We ran MACE-MPA-0 (machine-learned potential) on Al₂CuCo₂ (space group P3m1, #156) and found that its volume is 13.4 Å³ per atom.

We ran PET-OMat-S (machine-learned potential) on AlRuCe₂O₆ (space group P4/mmm, #123) (at p = 2.5 GPa) and found that its volume is 11.4 Å³ per atom.

When ordered In₀.₅Ga₀.₅P₀.₅Sb₀.₅ (space group R3m, #160) is calculated with r²SCAN, the volume is 27.2 Å³ per atom.

When Cu₃Ge (space group Pm-3m, #221) is calculated with PET-OMat-S (machine-learned potential), the volume is 12.8 Å³ per atom.

We ran GFN1-xTB (tight binding) on ordered InP₀.₆As₀.₄ (space group R3m, #160) (under biaxial strain of +2.4% in the (0001) plane) and found that its volume is 27.9 Å³ per atom.

We ran r²SCAN on ordered PbZr₀.₅Ti₀.₅O₃ (space group Amm2, #38) and found that its volume is 13.7 Å³ per atom.

When Be₃CdTe₄ (space group P-43m, #215) is calculated with SevenNet-l3i5 (machine-learned potential), the volume is 26.2 Å³ per atom.

When ordered Ga₀.₅Al₁.₅O₃ (space group R-3, #148) (+1.5% axial strain in the [0001] direction) is calculated with CHGNet 0.3.0 (machine-learned potential), the volume is 9.8 Å³ per atom.